Computed values

When ZrFe3Co8Al4 (Pm-3m) is calculated with DFT (r2SCAN), the E_f is -0.38 eV/atom.